When a Mg-for-Ti substitution in rutile TiO2 in P42/mnm, tetragonal (net spin 0 μB at charge 0 and 1 μB at charge -1, in a metastable form at charge -1) is calculated with HISS (remark: the same atoms are lower as another defect; one charge is never the lowest (negative U); depends on the cell's size; the host also self-traps holes; such values missed their lab check), the vertical emission energy for recombination of a valence band hole with the defect in charge state -1 is 2.12 eV.